CCSD(T)//PBE0-D3(BJ) gives the gas-phase reaction MoO(OH)4 → MoO(OH)3 + OH (remark: not checked against measurements) a DH_298 (bond dissociation enthalpy) of 298.7 kJ/mol. transition-state theory on rev-vdW-DF2//r2SCAN+rVV10 predicts that the etch step (*Ge)3GeH + HF(g) + NH3(g) → (*Ge)3GeF + H2(g) + NH3(g) (HF replacing H, with NH3 as the proton's relay) on Ge(111), with one H on each top Ge atom (1.25 nm² cell) (remark: r2SCAN+rVV10 missed its lab check on barriers) has a log10(k/s⁻¹) for barrier crossing from the adsorbed state at 25 °C of -6.4, a log10(k/s⁻¹) for barrier crossing from the adsorbed state at 250 °C of 1.3 and a log10(k/s⁻¹) for barrier crossing from the adsorbed state at 600 °C of 5.4. B2GP-PLYP-D3(BJ)//ωB97X-D3(BJ) gives the gas-phase dissociative ionization e⁻ + SnHEt → SnH + C2H5⁺ + 2 e⁻ (remark: not checked against measurements) a thermodynamic threshold energy at 0 K of 10.19 eV. r2SCAN gives the F-O pair (F off-centre on a vacant Al site and interstitial O) in Al (aluminum) (Fm-3m) (supercell: 108 sites, separation: 3.21 Å, shared host neighbors: none, Al neighbors: 3 for F, 3 for O) a V_rel(pair) − ΣV_rel(isolated defects) of -1.0 Å³, a maximum host-atom displacement of 0.15 angstrom, a F Bader charge of -1.04 e, a minimum F-Al distance of 1.94 angstrom, an off-center displacement of F of 1.50 angstrom and an O Bader charge of -1.76 e. CCSD(T)//ωB97X-D3(BJ) gives the gas-phase dissociation Si(NEt2) → Si + NEt2 (remark: not checked against measurements) a BDE(0 K) of 3.90 eV. HSE06 gives a gallium vacancy defect adjacent to nitrogen incorporated on the oxygen sublattice in InGaZnO4 (IGZO) (P2/m) (cations ordered, energetically most favourable configuration at each charge) (remark: the pair may not be bound; the supercell may bias an open shell's anisotropy; not checked against measurements) a strain derivative of the defect formation energy, dE_f/dε, for biaxial tension in the (001) plane, q = -3, E_F at the VBM of -268 meV/% and a dE_f/dε (uniaxial stress ∥ [100], tensile ε > 0, q = -3, E_F = E_VBM) of -39 meV/%. r2SCAN+rVV10 predicts that a surface Cu atom (bonded to 9 Cu, and to S of the adsorbate; 0.1 Å above the adsorbate-free surface's top heavy atom; one of 3 alike) beside intact adsorbed SH on clean Cu(111) (adsorbate coverage of 1.14 per nm²) has a minimum Cu–Cu bond length of 2.49 angstrom, a longest Cu–Cu bond of 2.61 angstrom and a copper–sulfur bond distance to the adsorbate of 2.27 angstrom. r2SCAN gives an O atom (bonded to 3 Ga; to 3 Ga and 1 Zn without the defect; 3.31 Å from the defect) at an O vacancy (charge 0; the missing O was bonded to 1 Ga and 2 Zn; nearest metals Zn at 1.3 Å, Ga at 1.8 Å, Zn at 2.8 Å, Ga at 3.0 Å and Zn at 3.1 Å) in amorphous Ga-Zn-O with Ga:Zn = 2:1 (remark: not checked against measurements; a learned potential made the glass; includes a lasting rearrangement of the glass; with the core hole its sign may differ) an initial-state oxygen 1s core-electron binding energy minus its mean value in the film without defects of -0.88 eV and an initial-state O 1s core-level shift (CLS) from the same atom's binding energy in the pristine structure of -0.39 eV. r2SCAN gives tin incorporated on the silicon sublattice in beta-silicon nitride (lowest formation energy configuration for each q) (remark: not checked against measurements) a charge-state transition level (0/−2) referenced to the VBM of 3.54 eV, a ∂(ε(0/-2) − E_VBM)/∂P of -4 meV/GPa and a pressure coefficient of the depth of the (0/-2) charge transition level below the conduction band edge of 18 meV/GPa. r2SCAN+rVV10 predicts that charge-compensated Ba-doped tetragonal ZrO2 (P42/nmc) with Ba on 9.38% of cation sites and vacancies on 4.69% of O sites (fully relaxed Zr29Ba3O61 supercell, one special quasi-random structure) (remark: not checked against measurements; the tetragonal cell is distorted, and is tetragonal only on average) has a calculated E_gap (counting any defect levels) of 4.09 eV. LAK ΔSCF on r2SCAN geometries gives a Si atom (bonded to 2 O at 1.66 to 1.73 Å and 3 Mo at 2.38 to 2.97 Å; 2.0 Å into the amorphous SiO2 from the electrode's outer plane) in a stack of Mo(110)/a-SiO2/Mo(110) MIM structure with 1.8 added oxygen atoms per nm² (remark: atoms' shifts narrowly missed their lab check; one small model of the interface; the stack has a lower, rebuilt form; the oxide's binding energies are probably too high) a Fermi-level-referenced Si 2p binding energy (calibrated with one measured line) of 100.89 eV. HSE06+rVV10 on r2SCAN+rVV10 geometries gives one zirconium atom on an unsupported 1T-phase PtSe2 monolayer with one selenium vacancy on the upper side (remark: the same calculation in r2SCAN+rVV10 missed its lab check; a lower state that displaces an atom of the sheet isn't counted) an adsorption energy at the most stable site, relative to the isolated atom (positive = bound) of 7.90 eV and an energy at the most stable site relative to an adatom on the pristine sheet of -4.31 eV.